Relaxed structures from a DFT study of Be on Al's site at the Al core of the perfect 60° dislocation in AlAs (F-43m)

They can include metastable forms and reference structures, such as a clean host or a free molecule. Learned potentials proposed many of the starting structures, and made any amorphous part.

The defect in the dipole's cell (Al287As288Be, charge +1), relaxed in r2SCAN:
576
Lattice="18.933 -19.7561 -0.9002 22.6942 19.7561 0.4501 0 0 16.0645" pbc="T T T"
As 23.033 -3.705 -0.026
Al 18.336 -2.871 -0.033
Al 25.34 -2.867 -0.024
As 20.889 -6.989 0.145
Al 23.198 -6.169 0.114
As 16.095 -3.742 0.067
As 30.345 -3.481 0.114
As 20.653 -16.876 0.221
Al 23.033 -16.04 0.213
As 23.2 -13.571 0.233
Al 25.563 -12.78 0.24
As 25.618 -10.286 0.21
Al 20.945 -9.452 0.213
Al 27.961 -9.459 0.241
As 27.967 -6.936 0.168
Al 16.272 -6.184 0.22
Al 30.305 -6.041 0.222
Al 16.141 -16.039 0.286
As 16.289 -13.588 0.339
Al 18.598 -12.742 0.271
As 18.638 -10.285 0.268
Al 14.074 -9.477 0.395
As 14.012 -7.052 0.402
Al 11.622 -3.004 0.431
As 11.115 -0.625 0.355
As 11.784 -10.291 0.523
Al 32.834 -2.843 0.46
Al 9.461 -6.369 0.633
As 40.436 -0.437 0.627
As 7.14 -7.055 0.742
Al 35.953 0.467 0.679
Be 30.109 0.936 0.728
As 9.447 -3.987 0.761
As 33.457 -0.385 0.756
As 36.511 2.873 0.809
Al 5.158 -2.841 0.896
Al 32.18 3.988 0.912
Al 34.492 7.06 0.912
As 32.169 6.374 1.018
As 5.732 -0.428 1.09
Al 8.177 0.34 1.087
Al 1.196 0.448 1.065
As 8.851 2.756 1.133
As 29.984 3.047 1.076
Al 29.845 10.292 1.118
Al 11.359 3.455 1.242
As 11.331 6.003 1.223
Al 27.591 7.078 1.185
As 13.674 9.444 1.232
As 27.548 9.5 1.21
Al 25.486 3.737 1.328
As 25.339 6.182 1.287
Al 13.664 6.921 1.288
Al 20.724 6.982 1.349
As 20.683 9.446 1.327
Al 16.019 10.267 1.303
Al 22.99 10.288 1.3
As 23.045 12.747 1.336
As 16.084 12.76 1.309
Al 25.351 13.608 1.295
As 16.256 2.841 1.414
As 23.242 2.858 1.441
Al 18.565 3.683 1.441
As 18.416 6.151 1.358
Al 18.445 13.561 1.355
As 18.64 16.033 1.422
As 25.529 16.062 1.381
Al 21.021 16.88 1.427
As 14.417 -0.525 1.518
As 28.567 -0.297 1.635
Al 16.663 0.39 1.617
As 21.385 -0.435 1.7
Al 23.653 0.421 1.685
As 19.528 -3.709 1.996
As 26.648 -3.632 2.021
Al 21.808 -2.874 1.953
Al 28.988 -2.742 2.033
As 24.415 -6.968 2.136
Al 19.713 -6.163 2.145
Al 14.918 -2.911 2.055
Al 19.55 -16.031 2.237
Al 22.057 -12.738 2.242
As 22.112 -10.269 2.223
Al 24.443 -9.451 2.209
As 17.43 -7.005 2.228
Al 26.743 -6.125 2.154
As 17.209 -16.901 2.281
As 19.725 -13.572 2.272
As 29.123 -10.335 2.266
Al 17.499 -9.452 2.281
As 31.48 -6.908 2.264
Al 15.203 -12.724 2.362
As 15.21 -10.291 2.39
Al 12.865 -6.257 2.426
Al 33.858 -6.158 2.415
As 12.739 -3.841 2.42
As 34.016 -3.663 2.472
Al 36.454 -2.881 2.535
Al 10.632 -9.525 2.554
As 10.604 -7.125 2.616
Al 39.376 0.43 2.647
As 36.97 -0.441 2.677
Al 6.049 -6.211 2.772
Al 8.441 -3.102 2.807
Al 33.064 0.809 2.802
Al 35.537 3.824 2.837
As 6.127 -3.778 2.881
As 33.197 3.17 2.95
As 35.595 6.239 2.906
As 9.007 -0.729 3.111
As 2.276 -0.411 3.065
Al 4.664 0.441 3.094
As 5.235 2.87 3.118
Al 7.673 3.624 3.138
Al 28.812 3.839 3.103
Al 31.024 7.117 3.051
As 30.998 9.521 3.106
As 7.785 6.117 3.154
As 28.759 6.263 3.157
Al 10.161 6.892 3.214
Al 12.509 10.313 3.223
Al 26.413 10.318 3.229
As 12.665 2.729 3.28
As 26.629 2.899 3.341
As 14.887 6.124 3.317
Al 24.18 7.005 3.301
As 17.194 9.443 3.319
As 24.13 9.457 3.298
Al 19.524 10.266 3.336
As 26.44 12.755 3.288
Al 13.13 0.264 3.427
Al 14.994 3.637 3.385
Al 22.061 3.703 3.433
As 21.897 6.159 3.359
Al 17.218 6.963 3.355
As 19.59 12.736 3.359
Al 21.921 13.577 3.353
As 22.121 16.038 3.425
Al 24.462 16.913 3.403
As 19.78 2.859 3.468
Al 27.194 0.511 3.572
As 17.895 -0.439 3.668
As 24.937 -0.416 3.693
Al 20.166 0.412 3.665
As 23.043 -3.695 3.987
Al 18.336 -2.87 3.981
Al 25.352 -2.856 3.984
Al 23.203 -6.163 4.129
As 16.095 -3.741 4.082
As 30.342 -3.448 4.138
As 20.658 -16.875 4.236
Al 23.036 -16.039 4.228
As 23.203 -13.569 4.249
As 25.621 -10.283 4.226
Al 20.948 -9.449 4.229
As 20.894 -6.985 4.16
As 27.972 -6.929 4.184
Al 16.272 -6.183 4.235
Al 30.305 -6.015 4.242
Al 16.139 -16.041 4.301
Al 25.564 -12.778 4.255
Al 18.6 -12.741 4.287
As 18.64 -10.284 4.284
Al 27.963 -9.453 4.256
As 16.291 -13.589 4.356
Al 14.075 -9.476 4.413
As 14.013 -7.051 4.418
Al 11.621 -3.004 4.447
As 11.114 -0.625 4.372
As 11.785 -10.289 4.542
Al 32.844 -2.805 4.462
Al 9.46 -6.37 4.649
As 40.453 -0.439 4.64
Al 35.952 0.456 4.712
As 7.139 -7.055 4.757
As 9.447 -3.988 4.777
As 33.475 -0.367 4.805
As 36.511 2.867 4.823
Al 5.156 -2.841 4.913
Al 34.494 7.061 4.94
Al 32.166 3.976 5.044
As 32.175 6.367 5.039
As 5.728 -0.427 5.107
Al 8.174 0.34 5.103
Al 1.204 0.447 5.079
As 8.85 2.756 5.15
As 29.935 3.102 5.115
Al 29.843 10.292 5.133
As 11.331 6.004 5.24
Al 27.591 7.071 5.174
As 13.674 9.445 5.25
As 27.547 9.495 5.213
Al 11.359 3.455 5.259
As 25.339 6.179 5.301
Al 13.664 6.922 5.305
As 20.683 9.447 5.344
Al 16.02 10.267 5.321
Al 22.99 10.288 5.315
As 16.085 12.759 5.329
Al 25.35 13.608 5.312
As 16.257 2.841 5.429
Al 25.473 3.734 5.354
As 18.416 6.152 5.374
Al 20.725 6.982 5.365
As 23.044 12.748 5.353
Al 18.445 13.561 5.37
As 18.644 16.031 5.437
As 25.526 16.063 5.399
Al 21.024 16.88 5.443
As 14.417 -0.524 5.534
As 23.233 2.854 5.45
Al 18.567 3.684 5.455
Al 16.664 0.39 5.631
As 21.395 -0.435 5.698
As 28.293 -0.377 5.696
Al 23.668 0.418 5.656
As 19.528 -3.709 6.01
As 26.629 -3.66 6.038
Al 21.808 -2.875 5.964
Al 14.918 -2.91 6.07
Al 28.969 -2.774 6.087
Al 30.22 0.943 6.143
As 22.11 -10.273 6.238
Al 24.44 -9.458 6.225
As 17.43 -7.006 6.243
As 24.407 -6.978 6.152
Al 19.712 -6.164 6.16
Al 26.733 -6.142 6.171
As 17.213 -16.902 6.294
Al 19.55 -16.033 6.252
As 19.725 -13.574 6.288
Al 22.056 -12.741 6.258
As 29.123 -10.332 6.281
Al 17.499 -9.453 6.297
As 31.48 -6.9 6.279
Al 15.2 -12.728 6.379
As 15.21 -10.293 6.406
Al 12.866 -6.255 6.443
Al 33.857 -6.146 6.429
As 12.739 -3.839 6.436
As 34.015 -3.654 6.479
Al 36.454 -2.879 6.549
Al 10.633 -9.52 6.571
As 10.605 -7.121 6.633
As 37.005 -0.451 6.686
Al 39.388 0.427 6.657
Al 6.049 -6.212 6.788
Al 8.441 -3.102 6.823
As 6.127 -3.779 6.897
Al 32.623 0.735 6.891
Al 35.533 3.804 6.859
As 35.598 6.224 6.924
As 33.242 3.083 6.988
As 9.007 -0.73 7.127
As 2.269 -0.409 7.087
Al 4.66 0.442 7.113
As 5.234 2.87 7.134
Al 28.768 3.935 7.117
Al 31.028 7.128 7.067
As 30.998 9.53 7.123
Al 7.673 3.625 7.155
As 7.785 6.118 7.169
As 28.738 6.335 7.182
Al 10.161 6.894 7.23
Al 12.508 10.32 7.239
Al 26.416 10.31 7.241
As 12.667 2.729 7.297
As 14.889 6.125 7.333
Al 24.182 7.006 7.316
As 17.194 9.445 7.337
As 24.13 9.457 7.313
As 26.441 12.749 7.301
Al 13.132 0.264 7.443
As 26.616 2.9 7.367
Al 14.996 3.637 7.402
Al 22.058 3.698 7.449
As 21.899 6.156 7.374
Al 17.219 6.964 7.372
Al 19.524 10.268 7.353
As 19.587 12.739 7.378
Al 21.919 13.578 7.371
As 22.116 16.04 7.445
Al 24.458 16.915 7.421
As 19.778 2.857 7.483
Al 27.037 0.479 7.647
As 17.898 -0.44 7.679
As 24.819 -0.443 7.727
Al 20.171 0.411 7.671
As 23.026 -3.711 8.003
Al 18.336 -2.871 7.996
Al 25.332 -2.874 7.999
Al 23.195 -6.174 8.145
As 16.094 -3.742 8.097
Al 23.033 -16.04 8.245
As 25.62 -10.285 8.242
Al 20.944 -9.454 8.245
As 20.886 -6.992 8.176
As 27.972 -6.93 8.201
As 30.356 -3.44 8.165
As 20.654 -16.876 8.254
Al 16.142 -16.046 8.318
As 23.201 -13.571 8.265
Al 25.564 -12.779 8.272
Al 18.599 -12.744 8.303
As 18.637 -10.287 8.3
Al 27.963 -9.454 8.273
Al 16.272 -6.183 8.251
Al 30.307 -6.011 8.26
As 16.293 -13.593 8.372
Al 14.074 -9.477 8.428
As 14.013 -7.052 8.433
As 11.115 -0.624 8.387
Al 11.622 -3.003 8.463
Al 32.881 -2.778 8.489
As 11.785 -10.291 8.557
Al 9.46 -6.368 8.666
As 40.432 -0.434 8.672
Al 35.965 0.438 8.71
As 7.139 -7.053 8.774
As 9.448 -3.987 8.794
As 33.596 -0.387 8.786
As 36.53 2.853 8.837
Al 5.157 -2.841 8.928
Al 34.491 7.058 8.949
Al 32.179 3.972 9.008
As 5.729 -0.427 9.123
Al 8.175 0.341 9.119
Al 1.192 0.448 9.103
As 29.916 3.145 9.094
As 32.172 6.365 9.052
As 8.85 2.756 9.165
Al 27.581 7.087 9.214
As 27.544 9.507 9.241
Al 29.843 10.294 9.151
Al 11.359 3.456 9.274
As 11.332 6.004 9.255
As 25.332 6.185 9.323
Al 13.665 6.924 9.32
As 13.675 9.447 9.264
Al 16.018 10.274 9.337
Al 22.992 10.287 9.331
As 16.08 12.768 9.347
Al 25.351 13.607 9.325
As 16.259 2.84 9.446
Al 25.463 3.74 9.373
As 18.418 6.15 9.39
Al 20.727 6.98 9.38
As 20.685 9.445 9.359
As 23.044 12.747 9.368
Al 18.441 13.567 9.39
As 25.527 16.061 9.413
As 14.421 -0.524 9.549
As 23.224 2.856 9.474
Al 18.569 3.682 9.473
As 18.633 16.038 9.461
Al 21.015 16.883 9.463
Al 16.668 0.389 9.646
As 21.36 -0.443 9.725
As 28.258 -0.382 9.698
Al 23.618 0.418 9.699
Al 30.242 0.913 9.923
As 19.521 -3.714 10.027
Al 21.8 -2.88 9.981
As 26.616 -3.666 10.052
Al 14.919 -2.911 10.086
Al 28.951 -2.777 10.091
Al 24.438 -9.462 10.241
As 24.402 -6.983 10.168
Al 19.708 -6.169 10.177
Al 26.727 -6.149 10.185
As 17.211 -16.904 10.315
Al 19.548 -16.035 10.271
As 19.723 -13.576 10.305
Al 22.054 -12.744 10.275
As 22.107 -10.276 10.255
As 29.123 -10.335 10.297
Al 17.496 -9.457 10.313
As 17.426 -7.009 10.259
As 31.479 -6.904 10.295
Al 15.196 -12.733 10.391
As 15.208 -10.297 10.421
Al 12.866 -6.256 10.458
Al 33.854 -6.141 10.453
As 12.739 -3.839 10.452
As 34.005 -3.649 10.521
Al 10.633 -9.523 10.585
As 10.605 -7.123 10.648
Al 36.441 -2.87 10.577
As 36.96 -0.437 10.737
Al 39.359 0.428 10.697
Al 6.049 -6.209 10.804
Al 8.442 -3.101 10.839
Al 32.598 0.705 10.779
As 6.127 -3.777 10.913
Al 35.519 3.794 10.853
As 35.594 6.217 10.934
As 33.23 3.058 10.968
As 9.009 -0.729 11.142
As 2.271 -0.411 11.102
Al 4.661 0.441 11.128
Al 28.773 3.904 11.139
Al 31.029 7.123 11.078
As 30.998 9.526 11.139
As 5.234 2.869 11.151
Al 7.673 3.624 11.171
As 7.785 6.117 11.186
As 28.744 6.312 11.204
Al 10.161 6.892 11.246
As 12.667 2.729 11.312
As 14.889 6.124 11.347
Al 24.179 7.006 11.339
As 24.129 9.457 11.332
Al 12.508 10.317 11.254
Al 26.411 10.321 11.263
As 26.439 12.757 11.32
As 26.611 2.903 11.387
Al 14.996 3.636 11.417
As 21.897 6.158 11.394
Al 17.219 6.963 11.387
As 17.194 9.445 11.35
Al 19.525 10.267 11.368
As 19.589 12.738 11.392
Al 21.92 13.578 11.386
Al 24.459 16.913 11.436
Al 13.133 0.264 11.459
As 19.78 2.858 11.505
Al 22.06 3.701 11.476
As 22.117 16.039 11.459
As 17.892 -0.441 11.702
As 24.818 -0.442 11.745
Al 20.162 0.411 11.702
Al 27.034 0.488 11.655
As 23.023 -3.712 12.021
Al 18.335 -2.872 12.014
Al 25.327 -2.875 12.015
As 16.094 -3.743 12.115
As 20.884 -6.994 12.193
As 27.966 -6.938 12.216
Al 23.193 -6.176 12.161
As 30.331 -3.459 12.172
As 20.654 -16.877 12.271
Al 16.135 -16.046 12.33
Al 23.034 -16.041 12.262
As 23.201 -13.572 12.282
Al 25.563 -12.782 12.288
Al 18.595 -12.746 12.319
As 18.635 -10.289 12.316
As 25.618 -10.288 12.258
Al 20.942 -9.456 12.261
Al 27.961 -9.46 12.289
Al 16.271 -6.185 12.267
Al 30.299 -6.026 12.273
As 16.287 -13.593 12.387
Al 14.074 -9.478 12.443
As 14.012 -7.053 12.449
As 11.116 -0.623 12.404
Al 11.623 -3.003 12.479
Al 32.827 -2.776 12.514
As 11.785 -10.293 12.571
Al 9.461 -6.368 12.681
As 40.442 -0.439 12.685
Al 35.865 0.462 12.742
As 7.14 -7.052 12.789
As 9.448 -3.986 12.809
As 33.389 -0.333 12.833
As 36.512 2.858 12.847
Al 5.157 -2.841 12.945
Al 32.2 3.964 12.987
Al 34.493 7.056 12.957
As 5.73 -0.427 13.139
Al 8.176 0.34 13.135
Al 1.197 0.447 13.117
As 29.948 3.128 13.118
As 32.175 6.358 13.063
As 8.85 2.756 13.182
Al 27.58 7.088 13.223
Al 29.843 10.296 13.165
Al 11.359 3.455 13.29
As 11.331 6.003 13.271
As 25.336 6.18 13.342
Al 13.665 6.921 13.336
As 13.675 9.442 13.278
As 27.544 9.508 13.254
Al 22.99 10.289 13.348
Al 25.351 13.608 13.345
Al 25.483 3.734 13.412
As 18.416 6.151 13.406
Al 20.725 6.982 13.399
As 20.684 9.446 13.375
Al 16.019 10.268 13.352
As 23.044 12.748 13.384
As 16.085 12.761 13.36
Al 18.444 13.563 13.405
As 25.527 16.062 13.43
As 16.257 2.841 13.463
As 23.238 2.859 13.498
Al 18.566 3.683 13.491
As 18.639 16.033 13.474
Al 21.019 16.879 13.478
As 14.418 -0.525 13.567
As 21.375 -0.438 13.749
As 28.239 -0.406 13.697
Al 16.664 0.39 13.667
Al 23.639 0.423 13.726
As 19.524 -3.712 14.045
Al 21.804 -2.878 14.001
As 26.613 -3.669 14.07
Al 14.919 -2.91 14.103
Al 28.953 -2.799 14.108
Al 30.107 0.97 14.128
As 24.401 -6.984 14.184
Al 19.71 -6.167 14.194
Al 26.727 -6.152 14.201
As 17.203 -16.902 14.329
Al 19.545 -16.034 14.286
As 19.722 -13.575 14.32
Al 22.053 -12.744 14.29
As 22.106 -10.276 14.271
As 29.123 -10.336 14.314
Al 17.497 -9.456 14.329
Al 24.437 -9.463 14.257
As 17.428 -7.008 14.276
As 31.481 -6.912 14.306
Al 15.197 -12.73 14.407
As 15.207 -10.295 14.438
Al 12.867 -6.255 14.474
Al 33.856 -6.149 14.461
As 12.74 -3.839 14.468
As 34.007 -3.653 14.517
Al 10.636 -9.519 14.599
Al 36.445 -2.881 14.586
As 10.606 -7.121 14.664
As 36.95 -0.441 14.716
Al 39.36 0.429 14.695
Al 6.05 -6.211 14.821
As 6.128 -3.779 14.929
Al 8.442 -3.102 14.855
Al 32.576 0.783 14.917
Al 35.543 3.805 14.869
As 33.238 3.098 14.981
As 35.591 6.224 14.951
As 2.274 -0.411 15.118
Al 4.663 0.441 15.145
Al 31.033 7.132 15.088
As 9.008 -0.73 15.158
As 5.235 2.87 15.167
Al 7.673 3.624 15.187
Al 28.828 3.934 15.183
As 7.785 6.116 15.202
As 28.747 6.335 15.215
As 31.001 9.533 15.152
As 12.665 2.728 15.329
Al 10.161 6.891 15.262
As 24.129 9.459 15.348
Al 12.509 10.311 15.268
Al 26.414 10.314 15.281
As 26.441 12.752 15.337
As 26.667 2.888 15.405
Al 14.994 3.636 15.434
As 14.887 6.124 15.364
As 21.898 6.158 15.41
Al 17.217 6.962 15.403
Al 24.18 7.009 15.354
As 17.194 9.443 15.367
Al 19.524 10.266 15.385
As 19.59 12.736 15.408
Al 21.921 13.576 15.403
Al 13.131 0.264 15.476
As 19.779 2.859 15.52
Al 22.06 3.701 15.491
As 22.12 16.037 15.475
Al 24.461 16.914 15.452
As 17.896 -0.439 15.719
Al 20.167 0.413 15.72
Al 27.093 0.453 15.729
As 24.85 -0.434 15.776
